Within the Bethe-Salpeter equation (on r2SCAN's bands), Sr₂PbO₃ (Immm, orthorhombic) is found to have a BSE binding energy of the lowest singlet exciton of 0.395 eV, an E(first bright exciton) − E(S1) of 0.000 meV, a total oscillator strength f_tot of the first bright exciton of 0.61 per nm³, a f_osc (first bright exciton, optimal polarization) of 1.8 per nm³ and an E(S1) − E(T1) of 148.6 meV.
Within the Bethe-Salpeter equation (on r2SCAN's bands), CsCl-type potassium chloride (gap: G0W0) is found to have a BSE binding energy of the lowest singlet exciton of 0.915 eV, an E(first bright exciton) − E(S1) of 0.000 meV, a total oscillator strength f_tot of the first bright exciton of 11.88 per nm³ and an E(S1) − E(T1) of 162.7 meV. In the lab, KCl (Fm-3m) shows an exciton binding energy of 900 meV (Frenkel exciton).
HgH2PO4 (P21/c) was studied in the Bethe-Salpeter equation (on r2SCAN's bands), where its BSE binding energy of the lowest singlet exciton equals 1.105 eV, its E(first bright exciton) − E(S1) equals 0.000 meV, its energy of the first non-dark singlet exciton relative to the lowest singlet equals 0.000 meV, its total oscillator strength f_tot of the first bright exciton equals 0.30 per nm³, its f_osc (first bright exciton, optimal polarization) equals 0.9 per nm³ and its E(S1) − E(T1) equals 837.6 meV.
Cs2ZrI2Cl4 (I4/mmm) was studied in the Bethe-Salpeter equation (on r2SCAN's bands), where its BSE binding energy of the lowest singlet exciton equals 1.283 eV, its E(first bright exciton) − E(S1) equals 119 meV, its total oscillator strength f_tot of the first bright exciton equals 0.36 per nm³, its f_osc (first bright exciton, optimal polarization) equals 0.5 per nm³ and its E(S1) − E(T1) equals 220.3 meV.
Within the Bethe-Salpeter equation (on r2SCAN's bands), thortveitite-type magnesium pyroarsenate is found to have a BSE binding energy of the lowest singlet exciton of 0.765 eV, an E(first bright exciton) − E(S1) of 0.000 meV, a total oscillator strength f_tot of the first bright exciton of 1.27 per nm³ and a f_osc (first bright exciton, optimal polarization) of 3.8 per nm³.
Within the Bethe-Salpeter equation (on r2SCAN's bands), NbSCl3 (Cm) is found to have a BSE binding energy of the lowest singlet exciton of 0.862 eV, an E(first bright exciton) − E(S1) of 297 meV, a total oscillator strength f_tot of the first bright exciton of 0.19 per nm³, a f_osc (first bright exciton, optimal polarization) of 0.6 per nm³ and an E(S1) − E(T1) of 135.4 meV.
Within the Bethe-Salpeter equation (on r2SCAN's bands), K₂MgCl₄ (I4/mmm, tetragonal) (gap: G0W0) is found to have a BSE binding energy of the lowest singlet exciton of 1.118 eV, an E(first bright exciton) − E(S1) of 0.000 meV, a total oscillator strength f_tot of the first bright exciton of 5.82 per nm³ and an E(S1) − E(T1) of 181.9 meV.
Within the Bethe-Salpeter equation (on r2SCAN's bands), TlSnF3 (Amm2) is found to have a BSE binding energy of the lowest singlet exciton of 0.471 eV, an E(first bright exciton) − E(S1) of 0.000 meV, a total oscillator strength f_tot of the first bright exciton of 0.18 per nm³ and a f_osc (first bright exciton, optimal polarization) of 0.6 per nm³.
KSiBO₄ (Pna2₁, orthorhombic) (gap: G0W0) was studied in the Bethe-Salpeter equation (on r2SCAN's bands), where its BSE binding energy of the lowest singlet exciton equals 0.930 eV, its energy of the first non-dark singlet exciton relative to the lowest singlet equals 448 meV and its E(S1) − E(T1) equals 80.6 meV.
lithium metaborate (LiBO₂) (Cmc2₁, orthorhombic) (gap: G0W0) was studied in the Bethe-Salpeter equation (on r2SCAN's bands), where its BSE binding energy of the lowest singlet exciton equals 1.104 eV, its E(first bright exciton) − E(S1) equals 44 meV, its total oscillator strength f_tot of the first bright exciton equals 2.56 per nm³, its f_osc (first bright exciton, optimal polarization) equals 7.7 per nm³ and its E(S1) − E(T1) equals 30.8 meV.
Within the Bethe-Salpeter equation (on r2SCAN's bands), Sn₂OBrF (C2/m, monoclinic) is found to have a BSE binding energy of the lowest singlet exciton of 0.365 eV, an E(first bright exciton) − E(S1) of 37 meV, a total oscillator strength f_tot of the first bright exciton of 1.05 per nm³ and a f_osc (first bright exciton, optimal polarization) of 3.2 per nm³.
Within the Bethe-Salpeter equation (on r2SCAN's bands), Cu₃GaBr₂Cl₄ (P31m, trigonal) is found to have a BSE binding energy of the lowest singlet exciton of 0.432 eV, an E(first bright exciton) − E(S1) of 0.000 meV, a total oscillator strength f_tot of the first bright exciton of 0.18 per nm³ and an E(S1) − E(T1) of 45.0 meV.